Sr$_2$InNbO$_6$ (P2$_1$/c), (10$\bar{1}$) surface
functional: r²SCAN
surface energy: 1.3 J/m2

Tl$_3$NbSe$_4$ (I$\bar{4}$3m), (110) surface
functional: r²SCAN
remark: may be polar
surface energy: 0.5 J/m2

Cu2ZnGeTe2S2 (Pmn21), (110) surface
functional: r²SCAN
surface energy: 0.2 J/m2

GdAu (Cmcm), (110) surface
functional: r²SCAN
surface energy: 1.1 J/m2